Calculated properties

| Compound | Symmetry | Method | Frequency of the lowest Γ-point optical mode (negative values denote imaginary frequencies) [cm^-1] |
|---|---|---|---|
| ordered PdGe0.5Si0.5 | Pmn2_1, orthorhombic | SevenNet-l3i5 (machine-learned potential) | 62.09 |
| ordered PtGe0.5Si0.5 | Pmc2_1, orthorhombic | PET-OMat-S (machine-learned potential) | -33.13 |
| NbVCO | R3m, rhombohedral | DFT (PBEsol) | 210.7 |
| Sc2S2Se | I-4m2, tetragonal | DFT (PBEsol) | 34.48 |